orthorhombic Cu2ZnSiS4: calculated and measured properties

Band gap: lab: 3.25 eV (orthorhombic, wurtzite-derived); 2.97 eV (wurtz-stannite, 300 K, indirect); 3.04 eV (orthorhombic, wurtzite-derived); 2.94 eV (orthorhombic, wurtzite-derived) | calculated: GW (G0W0 from r2SCAN) 2.28 eV; vdW-DF-cx 1.39 eV; DFT-HSE06 2.67 eV; DSH 3.27 eV; PBE0 3.35 eV; r2SCAN+D3(BJ) 1.87 eV; LAK, on the r2SCAN structure 2.07 eV; PBEsol-1/2, on the r2SCAN structure 2.67 eV; DFT (LDA) 1.24 eV; RPBE 1.18 eV; r2SCAN+D4 1.79 eV; PBEsol+D3(BJ) 1.34 eV; DFT-PBEsol 1.36 eV; mBJ 2.11 eV